First-principles data

DFT-r2SCAN predicts that Sc4Ag3Ga (P4/mmm, no. 123) has a bulk modulus K of 89 GPa.
DFT-r2SCAN gives SrNdScGeO6 (Pc, no. 7) a bulk modulus K of 180 GPa.
r2SCAN+rVV10 gives NiTh2N3 (Immm, no. 71) a bulk modulus K of 210 GPa.
DFT-r2SCAN predicts that Er2Au (Pnma, no. 62) has a bulk modulus K of 73 GPa.
DFT-r2SCAN predicts that Sr3MgTa2O9 (P21/c) has a bulk modulus K of 153 GPa.
r2SCAN+U gives Y18HfMo5O36 (P-3) a bulk modulus K of 157 GPa.
r2SCAN+rVV10 gives KPtGaSe4 (Pnma, no. 62) a bulk modulus K of 35 GPa.
r2SCAN+rVV10 predicts that TlZr4Te5 (P3m1, no. 156) has a bulk modulus K of 68 GPa.